the RPA on the volume (on PBEsol's orbitals) predicts that N₅SiVZn₃ (space group P2₁) has a volume in the random-phase approximation of 11.21 Å³/atom.

r2SCAN+U gives Cs₃Fe₃O₁₂Ru₂ (space group P1) a largest atom-resolved magnetic moment of 3.92 Bohr magnetons, a magnetic polarization J of 0.32 T and a min(E_non-FM) − EFM of -55 meV per magnetic atom.

DFT-r2SCAN predicts that MgSiF6 (space group Fm-3m) has a volume per atom of 12.2 Å³/atom.

HSE06+D3 predicts that Bi₃LaO₂Se₄ (space group R3m) has a volume per atom of 23.3 Å³/atom.

a learned potential, which relaxed it where DFT didn't gives BaBe₃LiN₃ (space group Cmme) a MLIP equilibrium volume V0 of 13.98 Å³/atom, a MLFF formation energy at the MLFF-optimized geometry of -0.903 eV/atom and an energy above hull (E_hull) from relaxation with only a machine learning interatomic potential of 177 meV/atom.

HSEsol gives AcKS₄Si (space group Ama2) a calculated energy gap of 4.13 eV.

DFT-r2SCAN gives tin(IV) oxide (SnO₂) (space group Imm2) a high-frequency dielectric constant ε∞ (r2SCAN) of 4.37. Experimentally, SnO2 (rutile, P42/mnm) has an electronic permittivity of 3.9.

r2SCAN+U gives Ce4U3O12 (space group P-3m1) a calculated direct gap Eg^dir of 0.79 eV.

DFT-r2SCAN gives lanthanum(III) phosphate (LaPO₄) (space group Cmcm) a volumetric mass density of 4.62 g/cm^3, a decomposition energy (negative if stable) of 25 meV/atom and a cohesive energy (E_coh) of 6.39 eV/atom. Measurements on LaPO4 (monazite, P21/c) find a density of 5.08 g/cm³ (calculated from cell).

DFT-r2SCAN predicts that TaOCl2 (space group C2/m) has a volume per atom of 21.1 Å³/atom.

DFT-r2SCAN predicts that CaBe2Al2P4 (space group P-3m1) has a net magnetic moment μ of 0.00 μB per atom.

r2SCAN+U predicts that F₁₀Fe₄O₂Pb (space group Amm2) has a volumetric mass density of 4.55 g/cm^3 and a decomposition energy (negative if stable) of 57 meV/atom.